B₂Hf (space group P6/mmm), H bound to the Hf vacancy, H adjacent to 1 B by PBEsol on rescaled r2SCAN geometries (remark: not checked against measurements) => binding energy of interstitial H to the vacancy (positive if they attract, without zero-point energy) 1.28 eV, binding energy of interstitial H to the vacancy (positive if they attract, with zero-point energy from r2SCAN) 1.31 eV